r2SCAN+U gives Li2NiMnP2O8 (#26) (remark: without LO-TO splitting) a maximum zone-center phonon frequency (no LO-TO splitting) of 1133 1/cm.
r2SCAN predicts that NbTiN2 (#123) has a total magnetic moment per atom of 0.00 μ_B/atom.